Simulation summary

With r²SCAN, we obtain for interstitial Fe in MoC in P-6m2 a partial charge on iron from Bader analysis of -0.02 e, a magnetic moment on the Fe atom of 0 μB, a relaxation volume of 14.1 Å^3, a d_min(Fe-C) of 1.75 angstrom and a d_min(Fe-Mo) of 2.27 angstrom.
Calculations on Fe diffusing by the vacancy mechanism in TiSi in Pnma (substituting for Ti, with an Ti vacancy partner, cell setting b < c < a) with r²SCAN yield a Bader charge on Fe in the most stable configuration of 0.29 e, a magnetic moment of the iron atom in the minimum-energy configuration of 2.48 μB, a relaxation volume in the lowest-energy state of -6.1 Å^3, a minimum Fe-Si distance in the ground state of 2.49 angstrom and a minimum Fe-Ti distance in the ground state of 3.20 angstrom.
With r²SCAN on r²SCAN+rVV10 geometries, we obtain for a Fe atom (in CHFeO2; bonded to 2 O, and to 2 O of the surface) of the adsorbed product of the step O-Fe(C5H5)* + HCOOH → O-Fe(O2CH)* + CpH (earlier: FeCp2 binds at O-H and loses Cp as CpH) on α-cristobalite SiO2(101) surface with 4.9 single silanol groups per nm² (adsorbed at a surface density of 0.61 × 10¹⁴ per cm²) (remark: the product may have lower forms) a ground-state Bader charge of Fe of 1.40 e and a Fe local magnetic moment (spin part, ground state) of 3.50 μB.
With r²SCAN, we obtain for Fe diffusing by the vacancy mechanism in RhSi in Pnma (at a Rh lattice site with a paired Rh vacancy, cell axes ordered b < a < c) a net Bader charge of the Fe atom in the transition state of 0.04 e, a magnetic moment of Fe at the transition state of 2.01 μB, a V_rel (saddle point) of 0.1 Å^3, a shortest Fe–Si separation in the transition-state geometry of 2.33 angstrom and a shortest Fe–Rh separation in the transition-state geometry of 2.62 angstrom.